Formula, Symmetry, System, Method, Volume per atom [Å^3/atom]
LiPd₄AuAl₂, R-3m, -, PET-OMat-S (machine-learned potential), 14.7
NiAs-type NiBi, P63/mmc, +1% uniaxial strain along [0001], DFT (LDA), 18.5
Ba₂PbTiO₆, P4/mmm, at 8 GPa, DFT (PBEsol), 13.5
Zr₂W, Cmmm, -, DFT (LDA), 18.9
CuGaSeTe, P4/mmm, -, PET-OMAD-S (machine-learned potential), 19.9
ScVMo₂, P2/m, under biaxial strain of +3% in the (010) plane, DFT (r2SCAN), 16.5
Hf₅CAs₄, R-3m, -, DFT (PBE), 18.3
AuAlTeSe, P4/nmm, -, rev-vdW-DF2, 23.4